Li2CdSiSeS2Te (P1, #1); DFT-PBEsol; density: 3.832 g/cm³; mean NN distance: 2.321 Å; mean separation ⟨d⟩ between selenium and its 4 closest neighbors: 2.509 Å; mean separation ⟨d⟩ between sulfur and its 4 closest neighbors: 2.379 Å
Ag4Cd2SiGeS8 (Pm, #6); DFT-r2SCAN; mean separation ⟨d⟩ between silicon and its 4 closest neighbors: 2.137 Å; mean separation ⟨d⟩ between germanium and its 4 closest neighbors: 2.229 Å
InAl5N3As3 (Cm, #8), neutral vacant N site (VN) (next to 4 Al), pure-element reservoirs, 36-atom supercell; DFT-HSE06 (remark: doubtful: it includes the strain energy of another functional's geometry); formation energy E_f: 2.46 eV
ScAuO3 (Cmmm, #65), Zn-on-Au substitution (ZnAu) (site 2 of 2), 1/6 substitution; r2SCAN+rVV10; total magnetic moment per cell: 1 μB; largest local magnetic moment (spin contribution): 0.188 μB
Nb2CuSi2 (Immm, #71), (100) face, slab thickness = 3.7 Å; r2SCAN+SOC; WF: 4.18 eV
Y2Cu2Te (P-6m2, #187), Co-on-Cu substitution (CoCu) (site 2 of 2), 1/12 substitution; DFT-PBEsol; substitution energy: 0.20 eV
CaMg2Cu4, (100)-oriented film, slab thickness of about 13 Å, indexed in the ordered cell, Cu atoms nearest the surface replaced with Co; DFT-HSE06; WF: 3.87 eV
MnPbTeO6 (P312, #149), neutral vacant O site (VO), pure-element reservoirs, 27-atom supercell; DFT-r2SCAN (remark: not the ground state); formation energy E_f: 2.88 eV
Sc10Ga3As3 (P-62m, #189); HISS (remark: doubtful: the average over energy may be far from the value at the Fermi level itself, and can even change the other way); electronic DOS in a window of about ±0.4 eV centered on the Fermi energy: 0.403 states/eV per atom
NbCo (Pnma), (001) surface, 7.5 Å film; GAM; WF: 3.89 eV
Co6CuAg (Pmm2); SevenNet-0 (machine-learned potential); volume per atom: 11.9 Å³/atom
Hf2ZrPd4Si4 (C2/m, #12), neutral interstitial Pd (Pd_i), pure-element reservoirs, 33-atom supercell; DFT-HSE06 (remark: doubtful: it includes the strain energy of another functional's geometry); formation energy E_f: 2.26 eV
Na2HSI (P21/m), neutral I vacancy, 40-atom cell; PBE0 (remark: doubtful: a hybrid seldom loses a moment, so this one has probably kept a false state from its start); calculated maximum gap around the Fermi energy: 3.832 eV; calculated HOMO-LUMO energy gap ΔE_HL: 0.000 eV; total magnetic moment per cell: 0.000 μB; largest local magnetic moment (spin contribution): 0.000 μB
VWGeSi3 (Amm2, #38), Fe-on-W substitution (Fe_W), 1/6 substitution; r2SCAN+rVV10; electronic DOS in a window of about ±0.4 eV centered on the Fermi energy: 0.314 states/eV per atom
Ti4CoGe3 (I4/mcm, #140), (101) face, slab thickness = 8.8 Å; DFT-r2SCAN; mean NN distance: 2.491 Å; distance between the top and bottom atomic planes of the slab: 7.426 Å; smallest interatomic separation: 2.327 Å
La2Pt2In (P4/mbm, #127); DFT-HSE06; electronic DOS in a window of about ±0.4 eV centered on the Fermi energy: 0.501 states/eV per atom
CdZnO2 (Pna21), (010) surface, 13.7 Å film; DFT-HSE06; mean NN distance: 1.996 Å; distance between the top and bottom atomic planes of the slab: 12.24 Å; smallest interatomic separation: 1.863 Å
SmRu2Ge2 (I4/mmm, #139), (100) face, slab thickness = 4.2 Å; DFT-PBEsol (remark: doubtful); net magnetic moment μ: 0.88 Bohr magnetons per atom
Mg4RhCu3 (P4/mmm), neutral H interstitial, 32-atom cell; DFT-PBEsol; electronic DOS in a window of about ±0.4 eV centered on the Fermi energy: 0.377 states/eV per atom
KGaPo2 (I4/mcm, #140), Pb-on-Ga substitution (PbGa), 1/8 substitution; DFT (LDA) (remark: doubtful: it includes the strain energy of another functional's geometry); substitution energy: 0.45 eV
NbGeTe4 (Cmc2_1, #36), nanosheet, N = 2 layers; DFT-r2SCAN; electronic DOS in a window of about ±0.2 eV centered on the Fermi energy: 0.387 states/eV per atom
cesium calcium iodide (CsCaI3) (Cmcm, #63), Se-on-I substitution (SeI) (5-fold site), 1/18 substitution; BEEF-vdW; total magnetic moment per cell: 1.002 μB; largest local magnetic moment (spin contribution): 0.489 μB
Lu2O2Se (P-3m1), (11-20) surface, 3.7 Å film; DFT-r2SCAN; E_vac − E_VBM: 5.20 eV
BaCa6 (R-3, #148), (10-10) face, slab thickness = 9.5 Å; optPBE-vdW; electronic DOS in a window of about ±0.2 eV centered on the Fermi energy: 1.640 states/eV per atom